Q: What does GFN1-xTB (tight binding) give for tetragonal Al2 Ga2 In3 P7 (space group I-4m2)?
A: The V/N is 24 Å³ per atom.

Q: What does PET-OMAD-S (machine-learned potential) give for La2AlSi (space group Amm2) (remark: without LO-TO splitting)?
A: The top zone-centre optical mode is 326 cm^-1.